Relaxed structures from a DFT study of As on N's site next to Fe on Ga's site in GaN (P63mc)

They can include metastable forms and reference structures, such as a clean host or a free molecule. Learned potentials proposed many of the starting structures, and made any amorphous part.

A periodic cell (AsFeGa149N149, charge +1, net moment 4 μB), relaxed in DD-r2SCAN (18.4% exact exchange):
300
Lattice="15.8551 0 0 -7.9275 13.7309 0 0 0 15.4707" pbc="T T T"
Ga -0.001 1.818 0
Ga 3.167 1.829 0.003
Ga 12.685 1.829 0.003
Ga -1.616 4.509 0.006
Ga 1.613 4.509 0.006
Ga 7.926 4.577 -0.001
Ga -3.183 7.318 0.006
Ga 3.18 7.318 0.006
Ga -4.832 10.079 0.006
Ga 4.829 10.079 0.006
Ga 7.926 10.073 0.003
Ga -6.354 12.822 0
Ga -0.001 12.828 0.006
Ga 6.352 12.822 0
Ga -3.217 12.875 0.006
Ga 3.214 12.875 0.006
Ga -0.001 7.021 0.06
Ga -1.849 10.221 0.06
Ga 1.846 10.221 0.06
N -0.001 1.828 1.944
N 3.167 1.83 1.946
N 6.339 1.832 1.943
N 9.513 1.832 1.943
N 12.685 1.83 1.946
N -1.59 4.566 1.95
N 1.587 4.566 1.95
N 4.755 4.576 1.943
N 7.926 4.577 1.943
N 11.097 4.576 1.943
N -3.172 7.324 1.949
N 3.169 7.324 1.949
N 6.342 7.324 1.943
N 9.51 7.324 1.943
N -4.769 10.073 1.95
N 4.766 10.073 1.95
N 7.926 10.072 1.946
N -6.346 12.818 1.944
N -3.18 12.823 1.95
N -0.001 12.815 1.949
N 3.178 12.824 1.95
N 6.344 12.818 1.944
N -0.001 7.291 1.965
N -1.615 10.086 1.965
N 1.612 10.086 1.965
Ga -0.001 9.154 2.55
Ga 1.583 0.915 2.581
Ga 4.753 0.924 2.585
Ga 7.926 0.924 2.577
Ga 11.099 0.924 2.585
Ga 14.269 0.915 2.581
Ga -0.001 3.653 2.584
Ga 3.176 3.656 2.585
Ga 6.342 3.663 2.578
Ga 9.51 3.663 2.578
Ga 12.676 3.656 2.585
Ga -1.605 6.391 2.599
Ga 1.603 6.391 2.599
Ga 4.762 6.404 2.577
Ga 7.926 6.406 2.578
Ga 11.09 6.404 2.577
Ga -3.196 9.147 2.599
Ga 3.194 9.147 2.599
Ga 6.349 9.152 2.585
Ga 9.504 9.152 2.585
Ga -4.765 11.905 2.584
Ga -1.592 11.925 2.599
Ga 1.59 11.925 2.599
Ga 4.763 11.905 2.584
Ga 7.926 11.902 2.581
N 1.584 0.916 4.524
N 4.756 0.918 4.526
N 7.926 0.918 4.52
N 11.097 0.918 4.526
N 14.268 0.916 4.524
N -0.001 3.66 4.525
N 3.172 3.661 4.526
N 6.341 3.662 4.522
N 9.511 3.662 4.522
N 12.68 3.661 4.526
N -1.59 6.405 4.534
N 1.587 6.405 4.534
N 4.758 6.406 4.52
N 7.926 6.407 4.522
N 11.095 6.407 4.52
N -3.176 9.153 4.534
N -0.001 9.154 4.502
N 3.173 9.153 4.534
N 6.343 9.153 4.526
N 9.51 9.153 4.526
N -4.76 11.901 4.525
N -1.588 11.904 4.534
N 1.585 11.904 4.534
N 4.757 11.901 4.525
N 7.926 11.9 4.524
Ga -0.001 1.828 5.158
Ga 3.169 1.83 5.159
Ga 6.341 1.834 5.157
Ga 9.511 1.834 5.157
Ga 12.684 1.83 5.159
Ga -1.588 4.569 5.159
Ga 1.585 4.569 5.159
Ga 4.758 4.576 5.157
Ga 7.926 4.577 5.156
Ga 11.094 4.576 5.157
Ga -3.18 7.319 5.159
Ga -0.001 7.325 5.154
Ga 3.177 7.319 5.159
Ga 6.343 7.321 5.157
Ga 9.509 7.321 5.157
Ga -4.765 10.073 5.159
Ga -1.586 10.069 5.154
Ga 1.583 10.069 5.154
Ga 4.763 10.073 5.159
Ga 7.926 10.071 5.159
Ga -6.346 12.817 5.158
Ga -3.179 12.82 5.159
Ga -0.001 12.825 5.159
Ga 3.176 12.82 5.159
Ga 6.343 12.817 5.158
N -0.001 1.83 7.1
N 3.169 1.831 7.101
N 6.341 1.832 7.101
N 9.511 1.832 7.101
N 12.683 1.831 7.101
N -1.587 4.572 7.1
N 1.584 4.572 7.1
N 4.756 4.577 7.101
N 7.926 4.577 7.1
N 11.096 4.577 7.101
N -3.177 7.321 7.099
N -0.001 7.326 7.108
N 3.174 7.32 7.099
N 6.341 7.322 7.101
N 9.511 7.322 7.101
N -4.762 10.072 7.1
N -1.585 10.068 7.108
N 1.582 10.068 7.108
N 4.759 10.072 7.1
N 7.926 10.07 7.101
N -6.345 12.816 7.1
N -3.177 12.818 7.1
N -0.001 12.821 7.099
N 3.174 12.818 7.1
N 6.342 12.816 7.1
Ga 1.584 0.915 7.733
Ga 4.755 0.919 7.732
Ga 7.926 0.922 7.735
Ga 11.097 0.919 7.732
Ga 14.269 0.915 7.733
Ga -0.001 3.658 7.733
Ga 3.173 3.66 7.732
Ga 6.342 3.662 7.734
Ga 9.51 3.662 7.734
Ga 12.68 3.66 7.732
Ga -1.596 6.4 7.719
Ga 1.593 6.4 7.719
Ga 4.76 6.405 7.735
Ga 7.926 6.406 7.734
Ga 11.092 6.405 7.735
Ga 3.181 9.15 7.719
Ga -3.184 9.15 7.719
Ga -0.001 9.154 7.737
Ga 6.344 9.152 7.732
Ga 9.508 9.153 7.732
Ga -4.762 11.902 7.733
Ga -1.589 11.912 7.719
Ga 1.586 11.912 7.719
Ga 4.759 11.902 7.733
Ga 7.926 11.901 7.733
N 1.584 0.915 9.677
N 4.755 0.92 9.676
N 7.926 0.918 9.68
N 11.097 0.921 9.676
N 14.269 0.915 9.677
N -0.001 3.66 9.677
N 3.174 3.659 9.676
N 6.342 3.662 9.678
N 9.511 3.662 9.678
N 12.678 3.66 9.676
N -1.602 6.395 9.665
N 1.599 6.395 9.665
N 4.757 6.407 9.68
N 7.926 6.407 9.678
N 11.095 6.407 9.68
N -3.191 9.147 9.665
N 3.188 9.147 9.665
N -0.001 9.154 9.728
N 6.345 9.151 9.676
N 9.508 9.151 9.676
N -4.759 11.901 9.677
N -1.59 11.92 9.665
N 1.587 11.92 9.665
N 4.757 11.901 9.677
N 7.926 11.901 9.677
Ga -0.001 1.828 10.31
Ga 3.168 1.83 10.308
Ga 6.34 1.834 10.311
Ga 9.512 1.834 10.311
Ga 12.684 1.83 10.308
Ga -1.592 4.562 10.308
Ga 1.589 4.562 10.308
Ga 4.758 4.575 10.311
Ga 7.926 4.577 10.311
Ga 11.095 4.575 10.311
Ga -3.179 7.319 10.311
Ga -0.001 7.263 10.25
Ga 3.176 7.319 10.311
Ga 6.344 7.322 10.311
Ga 9.509 7.322 10.311
Ga -4.773 10.073 10.308
Ga -1.639 10.1 10.25
Ga 1.637 10.1 10.25
Ga 4.771 10.073 10.308
Ga 7.926 10.071 10.308
Ga -6.346 12.817 10.31
Ga -3.183 12.827 10.308
Ga -0.001 12.823 10.311
Ga 3.18 12.827 10.308
Ga 6.344 12.817 10.31
N -0.001 7.252 12.216
N -1.649 10.105 12.216
N 1.646 10.105 12.216
N -0.001 1.827 12.255
N 3.167 1.829 12.25
N 6.341 1.832 12.256
N 9.511 1.832 12.256
N 12.686 1.829 12.25
N -1.591 4.561 12.251
N 1.588 4.561 12.251
N 4.756 4.577 12.256
N 7.926 4.577 12.255
N 11.096 4.577 12.256
N -3.17 7.325 12.261
N 3.167 7.325 12.261
N 6.341 7.323 12.256
N 9.511 7.323 12.256
N -4.774 10.074 12.251
N 4.771 10.074 12.251
N 7.926 10.073 12.25
N -6.346 12.818 12.255
N -3.184 12.827 12.251
N -0.001 12.813 12.261
N 3.181 12.827 12.251
N 6.344 12.818 12.255
Fe -0.001 9.154 12.376
Ga 1.583 0.915 12.888
Ga 4.751 0.926 12.886
Ga 7.926 0.922 12.892
Ga 11.102 0.926 12.886
Ga 14.269 0.915 12.888
Ga -0.001 3.653 12.889
Ga 3.176 3.653 12.886
Ga 6.343 3.663 12.89
Ga 9.509 3.663 12.89
Ga 12.676 3.653 12.886
Ga -1.605 6.38 12.892
Ga 1.602 6.38 12.892
Ga 4.761 6.405 12.892
Ga 7.926 6.405 12.89
Ga 11.091 6.405 12.892
Ga -3.205 9.153 12.892
Ga 3.202 9.153 12.892
Ga 6.352 9.153 12.886
Ga 9.5 9.153 12.886
Ga -4.766 11.905 12.889
Ga -1.602 11.93 12.892
Ga 1.599 11.93 12.892
Ga 4.763 11.905 12.889
Ga 7.926 11.901 12.888
As -0.001 9.154 14.665
N 1.584 0.916 14.834
N 4.747 0.945 14.829
N 7.926 0.921 14.837
N 11.105 0.945 14.829
N 14.268 0.916 14.834
N -0.001 3.647 14.838
N 3.191 3.641 14.829
N 12.662 3.641 14.829
N 6.345 3.664 14.834
N 9.508 3.664 14.834
N -1.636 6.321 14.836
N 1.633 6.321 14.836
N 4.76 6.405 14.837
N 7.926 6.403 14.834
N 11.092 6.405 14.837
N 6.37 9.147 14.829
N 9.483 9.147 14.829
N -3.272 9.155 14.836
N 3.269 9.155 14.836
N -4.771 11.908 14.838
N 4.768 11.908 14.838
N 7.926 11.9 14.834
N -1.638 11.986 14.836
N 1.635 11.986 14.836
Ga 6.341 1.838 15.469
Ga 9.511 1.838 15.469
Ga 4.762 4.574 15.469
Ga 11.091 4.574 15.469
Ga 6.347 7.319 15.469
Ga 9.505 7.319 15.469

A periodic cell (AsFeGa149N149, net moment 5 μB), relaxed in DD-r2SCAN (18.4% exact exchange):
300
Lattice="15.8551 0 0 -7.9275 13.7309 0 0 0 15.4707" pbc="T T T"
Ga -0.001 1.821 -0.001
Ga 3.167 1.83 0.001
Ga 12.685 1.83 0.001
Ga -1.612 4.519 0.003
Ga 1.61 4.519 0.003
Ga -3.171 7.324 0
Ga 3.168 7.324 0
Ga -4.821 10.077 0.003
Ga 4.818 10.077 0.003
Ga 7.926 10.072 0.001
Ga -6.353 12.821 -0.001
Ga -0.001 12.814 0
Ga 6.35 12.821 -0.001
Ga -3.21 12.867 0.003
Ga 3.207 12.867 0.003
Ga -0.001 7.063 0.085
Ga -1.813 10.2 0.085
Ga 1.81 10.2 0.085
N -0.001 1.827 1.944
N 3.167 1.83 1.946
N 6.339 1.833 1.942
N 9.513 1.833 1.942
N 12.685 1.83 1.946
N -1.591 4.563 1.95
N 1.589 4.563 1.95
N 4.756 4.575 1.942
N 7.926 4.577 1.943
N 11.097 4.575 1.942
N -3.172 7.324 1.949
N 3.169 7.324 1.949
N 6.343 7.324 1.942
N 9.51 7.324 1.942
N -4.773 10.073 1.95
N 4.77 10.073 1.95
N 7.926 10.073 1.946
N -6.347 12.818 1.944
N -3.183 12.827 1.95
N -0.001 12.815 1.949
N 3.18 12.827 1.95
N 6.344 12.818 1.944
N -0.001 7.273 2.004
N -1.631 10.095 2.004
N 1.628 10.095 2.004
Ga -0.001 9.154 2.534
Ga 1.583 0.915 2.58
Ga 4.753 0.924 2.583
Ga 7.926 0.921 2.573
Ga 11.099 0.924 2.583
Ga 14.269 0.915 2.58
Ga -0.001 3.655 2.581
Ga 3.175 3.656 2.583
Ga 6.342 3.663 2.577
Ga 9.51 3.663 2.577
Ga 12.677 3.656 2.583
Ga -1.606 6.388 2.605
Ga 1.603 6.388 2.605
Ga 4.76 6.405 2.573
Ga 7.926 6.407 2.577
Ga 11.093 6.405 2.573
Ga -3.199 9.148 2.605
Ga 3.196 9.148 2.605
Ga 6.349 9.152 2.583
Ga 9.504 9.152 2.583
Ga -4.764 11.904 2.581
Ga -1.595 11.926 2.605
Ga 1.592 11.926 2.605
Ga 4.761 11.904 2.581
Ga 7.926 11.902 2.58
N 1.584 0.916 4.524
N 4.755 0.92 4.525
N 7.926 0.922 4.518
N 11.097 0.92 4.525
N 14.268 0.916 4.524
N -0.001 3.658 4.523
N 3.173 3.66 4.525
N 6.342 3.662 4.521
N 9.511 3.662 4.521
N 12.679 3.66 4.525
N -1.595 6.401 4.54
N 1.593 6.401 4.54
N 4.761 6.405 4.518
N 7.926 6.407 4.521
N 11.092 6.405 4.518
N -3.183 9.15 4.54
N -0.001 9.154 4.499
N 3.18 9.15 4.54
N 6.344 9.152 4.525
N 9.508 9.152 4.525
N -4.761 11.902 4.523
N -1.589 11.911 4.54
N 1.586 11.911 4.54
N 4.758 11.902 4.523
N 7.926 11.9 4.524
Ga -0.001 7.325 5.144
Ga -1.585 10.069 5.144
Ga 1.582 10.069 5.144
Ga -0.001 1.829 5.158
Ga 3.169 1.831 5.159
Ga 6.341 1.834 5.157
Ga 9.511 1.834 5.157
Ga 12.683 1.831 5.159
Ga -1.588 4.568 5.159
Ga 1.586 4.568 5.159
Ga 4.758 4.576 5.157
Ga 7.926 4.577 5.156
Ga 11.094 4.576 5.157
Ga -3.183 7.317 5.158
Ga 3.18 7.317 5.158
Ga 6.343 7.321 5.157
Ga 9.51 7.321 5.157
Ga -4.767 10.073 5.159
Ga 4.764 10.073 5.159
Ga 7.926 10.07 5.159
Ga -6.345 12.817 5.158
Ga -3.18 12.822 5.159
Ga -0.001 12.828 5.158
Ga 3.177 12.822 5.159
Ga 6.343 12.817 5.158
N -0.001 1.829 7.101
N 3.169 1.831 7.101
N 6.341 1.832 7.1
N 9.511 1.832 7.1
N 12.683 1.831 7.101
N -1.588 4.568 7.097
N 1.585 4.568 7.097
N 4.756 4.577 7.1
N 7.926 4.577 7.1
N 11.096 4.577 7.1
N -3.181 7.318 7.094
N -0.001 7.322 7.094
N 3.178 7.318 7.094
N 6.342 7.322 7.1
N 9.51 7.322 7.1
N -4.766 10.074 7.097
N -1.588 10.07 7.094
N 1.585 10.07 7.094
N 4.764 10.074 7.097
N 7.926 10.07 7.101
N -6.345 12.817 7.101
N -3.18 12.821 7.097
N -0.001 12.826 7.094
N 3.177 12.821 7.097
N 6.342 12.817 7.101
Ga 1.584 0.915 7.735
Ga 4.755 0.919 7.734
Ga 7.926 0.921 7.737
Ga 11.098 0.919 7.734
Ga 14.269 0.915 7.735
Ga -0.001 3.658 7.735
Ga 3.172 3.66 7.734
Ga 6.341 3.662 7.735
Ga 9.511 3.662 7.735
Ga 12.68 3.66 7.734
Ga -1.596 6.401 7.711
Ga 1.593 6.401 7.711
Ga 4.759 6.405 7.737
Ga 7.926 6.407 7.735
Ga 11.093 6.405 7.737
Ga -3.183 9.15 7.711
Ga 3.181 9.15 7.711
Ga -0.001 9.154 7.722
Ga 6.343 9.153 7.734
Ga 9.509 9.153 7.734
Ga -4.761 11.902 7.735
Ga -1.589 11.912 7.711
Ga 1.586 11.912 7.711
Ga 4.758 11.902 7.735
Ga 7.926 11.901 7.735
N -1.607 6.393 9.648
N 1.604 6.393 9.648
N -3.196 9.144 9.648
N 3.193 9.144 9.648
N -1.59 11.925 9.648
N 1.587 11.925 9.648
N 1.584 0.915 9.677
N 4.755 0.921 9.676
N 7.926 0.919 9.681
N 11.097 0.921 9.676
N 14.269 0.915 9.678
N -0.001 3.66 9.677
N 3.174 3.659 9.676
N 6.342 3.662 9.679
N 9.511 3.662 9.679
N 12.678 3.659 9.676
N 4.758 6.406 9.681
N 7.926 6.407 9.679
N 11.094 6.406 9.681
N -0.001 9.154 9.684
N 6.345 9.152 9.676
N 9.507 9.152 9.676
N -4.759 11.901 9.677
N 4.756 11.901 9.677
N 7.926 11.901 9.677
Ga -0.001 7.268 10.236
Ga -1.634 10.097 10.236
Ga 1.632 10.097 10.236
Ga -0.001 1.83 10.312
Ga 3.169 1.831 10.31
Ga 6.341 1.833 10.313
Ga 9.512 1.833 10.313
Ga 12.683 1.831 10.31
Ga -1.591 4.57 10.31
Ga 1.588 4.57 10.31
Ga 4.757 4.576 10.314
Ga 7.926 4.577 10.313
Ga 11.096 4.576 10.313
Ga -3.174 7.323 10.308
Ga 3.171 7.323 10.308
Ga 6.342 7.323 10.313
Ga 9.51 7.323 10.313
Ga -4.767 10.07 10.31
Ga 4.764 10.07 10.31
Ga 7.926 10.07 10.31
Ga -6.345 12.816 10.312
Ga -3.177 12.823 10.31
Ga -0.001 12.817 10.308
Ga 3.174 12.823 10.31
Ga 6.342 12.816 10.312
N -0.001 7.222 12.163
N -1.674 10.12 12.163
N 1.672 10.12 12.163
N -0.001 1.827 12.255
N 3.167 1.83 12.252
N 6.342 1.832 12.258
N 9.511 1.832 12.258
N 12.685 1.83 12.252
N -1.594 4.56 12.252
N 1.591 4.56 12.252
N 4.756 4.578 12.258
N 7.926 4.577 12.256
N 11.096 4.578 12.258
N -3.167 7.326 12.258
N 3.164 7.326 12.258
N 6.341 7.322 12.258
N 9.511 7.322 12.258
N -4.776 10.072 12.252
N 4.773 10.072 12.252
N 7.926 10.072 12.252
N -6.347 12.818 12.255
N -3.184 12.83 12.252
N -0.001 12.81 12.258
N 3.181 12.83 12.252
N 6.344 12.818 12.255
Fe -0.001 9.154 12.411
Ga 1.584 0.916 12.888
Ga 4.752 0.923 12.887
Ga 7.926 0.913 12.892
Ga 11.1 0.923 12.887
Ga 14.268 0.916 12.888
Ga -0.001 3.658 12.887
Ga 3.174 3.655 12.887
Ga 6.342 3.663 12.891
Ga 9.51 3.663 12.891
Ga 12.678 3.655 12.887
Ga -1.585 6.393 12.887
Ga 1.582 6.393 12.887
Ga 4.753 6.409 12.892
Ga 7.926 6.406 12.891
Ga 11.099 6.409 12.892
Ga -3.184 9.163 12.887
Ga 3.182 9.163 12.887
Ga 6.348 9.153 12.887
Ga 9.504 9.153 12.887
Ga -4.762 11.902 12.887
Ga -1.601 11.906 12.887
Ga 1.598 11.906 12.887
Ga 4.759 11.902 12.887
Ga 7.926 11.9 12.888
As -0.001 9.154 14.707
N 1.584 0.916 14.834
N 4.747 0.943 14.831
N 7.926 0.918 14.837
N 11.106 0.943 14.831
N 14.268 0.916 14.835
N -0.001 3.646 14.837
N 3.189 3.641 14.831
N 12.663 3.641 14.831
N 6.344 3.664 14.835
N 9.508 3.664 14.835
N -1.628 6.324 14.836
N 1.625 6.324 14.836
N 4.758 6.407 14.837
N 7.926 6.404 14.835
N 11.095 6.407 14.837
N 6.369 9.148 14.831
N 9.484 9.148 14.831
N -3.266 9.161 14.836
N 3.263 9.16 14.836
N -4.772 11.909 14.837
N 4.769 11.909 14.837
N 7.926 11.901 14.834
N -1.639 11.978 14.836
N 1.636 11.978 14.836
Ga 6.342 1.835 15.467
Ga 9.511 1.835 15.467
Ga 4.759 4.576 15.467
Ga 7.926 4.577 15.469
Ga 11.093 4.576 15.467
Ga 6.344 7.32 15.467
Ga 9.508 7.32 15.467

A periodic cell (AsFeGa149N149, charge -1, net moment 4 μB), relaxed in DD-r2SCAN (18.4% exact exchange):
300
Lattice="15.8551 0 0 -7.9275 13.7309 0 0 0 15.4707" pbc="T T T"
Ga 3.168 1.83 0.001
Ga 12.685 1.83 0.001
Ga -1.61 4.525 0
Ga 1.609 4.525 0
Ga -4.815 10.075 0.002
Ga 4.813 10.075 0.002
Ga 7.927 10.072 0.002
Ga -3.206 12.861 0
Ga 3.205 12.861 0
Ga -0.001 7.096 0.073
Ga -1.78 10.183 0.077
Ga 1.778 10.183 0.077
N -0.001 1.826 1.944
N 3.167 1.829 1.947
N 6.34 1.832 1.942
N 9.514 1.832 1.942
N 12.686 1.829 1.947
N -1.591 4.56 1.95
N 1.59 4.56 1.95
N 4.757 4.574 1.943
N 7.927 4.576 1.944
N 11.096 4.574 1.943
N -3.173 7.323 1.949
N 3.171 7.322 1.949
N 6.344 7.323 1.943
N 9.509 7.323 1.943
N 7.927 10.073 1.947
N -6.347 12.818 1.944
N -3.184 12.828 1.949
N -0.001 12.815 1.947
N 3.182 12.828 1.949
N 6.346 12.818 1.944
N -0.001 7.269 2.006
N -4.775 10.073 1.951
N -1.634 10.096 2.008
N 1.633 10.096 2.008
N 4.773 10.073 1.951
Ga -0.001 9.153 2.517
Ga 1.583 0.915 2.58
Ga 4.753 0.923 2.581
Ga 7.927 0.918 2.57
Ga 11.1 0.922 2.581
Ga 14.27 0.915 2.58
Ga -0.001 3.656 2.578
Ga 3.175 3.656 2.581
Ga 6.342 3.662 2.576
Ga 9.511 3.662 2.576
Ga 12.678 3.656 2.581
Ga -1.603 6.389 2.599
Ga 1.601 6.389 2.599
Ga 4.759 6.406 2.571
Ga 7.927 6.406 2.576
Ga 11.095 6.406 2.571
Ga -3.197 9.148 2.599
Ga 3.196 9.148 2.599
Ga 6.349 9.152 2.582
Ga 9.505 9.152 2.582
Ga -4.763 11.903 2.579
Ga -1.594 11.924 2.599
Ga 1.593 11.924 2.599
Ga 4.762 11.903 2.579
Ga 7.927 11.902 2.58
N 1.585 0.916 4.524
N 4.755 0.92 4.524
N 7.927 0.923 4.516
N 11.098 0.92 4.524
N 14.269 0.916 4.524
N -0.001 3.658 4.522
N 3.174 3.659 4.524
N 6.343 3.662 4.522
N 9.511 3.662 4.522
N 12.679 3.659 4.524
N -1.596 6.399 4.536
N 1.594 6.399 4.536
N 4.763 6.403 4.516
N 7.927 6.406 4.522
N 11.091 6.403 4.516
N -3.184 9.15 4.537
N 3.183 9.15 4.537
N -0.001 9.154 4.491
N 6.346 9.151 4.524
N 9.508 9.151 4.524
N -4.761 11.903 4.522
N -1.589 11.913 4.537
N 1.588 11.913 4.537
N 4.76 11.903 4.522
N 7.927 11.9 4.525
Ga -0.001 7.327 5.137
Ga -1.583 10.067 5.137
Ga 1.582 10.067 5.137
Ga -0.001 1.83 5.159
Ga 3.17 1.831 5.159
Ga 6.342 1.833 5.156
Ga 9.511 1.833 5.156
Ga 12.684 1.831 5.159
Ga -1.587 4.569 5.157
Ga 1.586 4.569 5.157
Ga 4.758 4.576 5.157
Ga 7.927 4.577 5.156
Ga 11.096 4.576 5.157
Ga -3.182 7.317 5.154
Ga 3.18 7.317 5.154
Ga 6.343 7.321 5.157
Ga 9.511 7.321 5.157
Ga -4.766 10.073 5.157
Ga 4.764 10.073 5.157
Ga 7.927 10.07 5.159
Ga -6.344 12.817 5.159
Ga -3.179 12.821 5.157
Ga -0.001 12.827 5.154
Ga 3.177 12.821 5.157
Ga 6.343 12.817 5.159
N -0.001 1.83 7.102
N 3.169 1.831 7.101
N 6.342 1.832 7.1
N 9.512 1.832 7.1
N 12.684 1.831 7.101
N -1.587 4.568 7.095
N 1.585 4.567 7.095
N 4.757 4.576 7.1
N 7.927 4.577 7.101
N 11.096 4.576 7.1
N -3.182 7.317 7.087
N -0.001 7.322 7.085
N 3.181 7.317 7.087
N 6.343 7.322 7.1
N 9.511 7.322 7.1
N -4.768 10.075 7.094
N -1.589 10.07 7.086
N 1.587 10.07 7.086
N 4.766 10.075 7.094
N 7.927 10.071 7.101
N -6.345 12.817 7.101
N -3.181 12.822 7.094
N -0.001 12.827 7.088
N 3.18 12.822 7.094
N 6.343 12.817 7.101
Ga 1.584 0.916 7.737
Ga 4.755 0.918 7.736
Ga 7.927 0.918 7.739
Ga 11.099 0.917 7.736
Ga 14.269 0.916 7.737
Ga -0.001 3.661 7.737
Ga 3.171 3.662 7.736
Ga 6.341 3.661 7.737
Ga 9.512 3.661 7.737
Ga 12.683 3.662 7.736
Ga -1.594 6.404 7.711
Ga 1.592 6.404 7.711
Ga 4.758 6.406 7.739
Ga 7.927 6.407 7.737
Ga 11.096 6.406 7.739
Ga -3.182 9.149 7.707
Ga 3.181 9.149 7.707
Ga -0.001 9.154 7.724
Ga 6.343 9.153 7.736
Ga 9.511 9.153 7.736
Ga -4.759 11.901 7.736
Ga -1.587 11.91 7.708
Ga 1.586 11.91 7.708
Ga 4.758 11.901 7.736
Ga 7.927 11.901 7.737
N -1.61 6.394 9.638
N 1.609 6.394 9.638
N -3.202 9.141 9.635
N 3.201 9.141 9.635
N -1.59 11.93 9.637
N 1.589 11.93 9.638
N 1.584 0.916 9.678
N 4.755 0.921 9.676
N 7.927 0.918 9.68
N 11.099 0.921 9.676
N 14.27 0.916 9.678
N -0.001 3.663 9.678
N 3.174 3.66 9.676
N 6.342 3.661 9.679
N 9.511 3.661 9.679
N 12.68 3.66 9.676
N 4.76 6.405 9.68
N 7.927 6.406 9.679
N 11.094 6.405 9.68
N -0.001 9.157 9.673
N 6.347 9.151 9.676
N 9.507 9.151 9.676
N -4.758 11.9 9.677
N 4.757 11.9 9.677
N 7.927 11.901 9.678
Ga -1.639 10.097 10.241
Ga 1.638 10.097 10.242
Ga -0.001 1.834 10.315
Ga 3.17 1.833 10.313
Ga 6.341 1.83 10.315
Ga 9.512 1.83 10.315
Ga 12.684 1.832 10.313
Ga -1.59 4.579 10.315
Ga 1.588 4.579 10.315
Ga 4.756 4.577 10.315
Ga 7.927 4.576 10.314
Ga 11.098 4.577 10.315
Ga -3.169 7.325 10.31
Ga -0.001 7.272 10.263
Ga 3.167 7.325 10.31
Ga 6.342 7.323 10.315
Ga 9.512 7.323 10.315
Ga -4.762 10.066 10.314
Ga 4.761 10.066 10.314
Ga 7.927 10.069 10.313
Ga -6.342 12.816 10.314
Ga -3.173 12.821 10.314
Ga -0.001 12.81 10.308
Ga 3.171 12.821 10.314
Ga 6.341 12.816 10.314
N 0 7.174 12.145
N -1.753 10.154 12.135
N 1.751 10.153 12.135
N -0.001 1.828 12.257
N 3.168 1.832 12.253
N 6.343 1.832 12.258
N 9.51 1.832 12.258
N 12.686 1.832 12.253
N -1.6 4.555 12.254
N 1.598 4.555 12.254
N 4.76 4.576 12.259
N 7.927 4.576 12.257
N 11.094 4.576 12.259
N -3.17 7.324 12.258
N 3.169 7.324 12.258
N 6.343 7.32 12.259
N 9.51 7.32 12.259
Fe -0.003 9.243 12.345
N -4.792 10.071 12.253
N 4.79 10.071 12.253
N 7.927 10.072 12.253
N -6.347 12.819 12.256
N -3.19 12.842 12.253
N -0.001 12.807 12.256
N 3.188 12.842 12.253
N 6.346 12.819 12.256
Ga 1.585 0.917 12.888
Ga 4.751 0.924 12.888
Ga 7.927 0.904 12.891
Ga 11.103 0.924 12.888
Ga 14.269 0.917 12.888
Ga -0.001 3.665 12.884
Ga 3.173 3.658 12.888
Ga 6.343 3.661 12.891
Ga 9.511 3.661 12.891
Ga 12.681 3.658 12.888
Ga -1.563 6.408 12.883
Ga 1.562 6.407 12.883
Ga 4.748 6.41 12.891
Ga 7.927 6.405 12.891
Ga 11.105 6.41 12.891
Ga -3.184 9.167 12.887
Ga 3.182 9.167 12.887
Ga 6.352 9.152 12.889
Ga 9.502 9.152 12.889
Ga -4.759 11.9 12.884
Ga -1.606 11.893 12.883
Ga 1.604 11.892 12.883
Ga 4.757 11.9 12.884
Ga 7.927 11.9 12.888
As -0.001 9.152 14.649
N 1.584 0.915 14.835
N 4.747 0.943 14.833
N 7.927 0.918 14.837
N 11.107 0.943 14.833
N 14.269 0.915 14.835
N -0.001 3.645 14.837
N 3.191 3.639 14.833
N 12.663 3.639 14.833
N 6.345 3.663 14.836
N 9.508 3.663 14.836
N -1.63 6.322 14.839
N 1.629 6.322 14.84
N 4.76 6.405 14.838
N 7.927 6.403 14.836
N 11.094 6.405 14.838
N 6.371 9.147 14.834
N 9.483 9.147 14.834
N -3.267 9.16 14.841
N 3.266 9.16 14.841
N -4.773 11.908 14.837
N 4.772 11.908 14.837
N 7.927 11.9 14.835
N -1.64 11.979 14.837
N 1.639 11.978 14.836
Ga -0.001 1.823 15.468
Ga 6.343 1.832 15.465
Ga 9.511 1.832 15.465
Ga 4.759 4.576 15.465
Ga 7.927 4.576 15.468
Ga 11.095 4.576 15.465
Ga -3.165 7.325 15.465
Ga 3.164 7.325 15.465
Ga 6.343 7.32 15.466
Ga 9.511 7.32 15.466
Ga -6.351 12.82 15.468
Ga -0.001 12.806 15.463
Ga 6.349 12.82 15.468
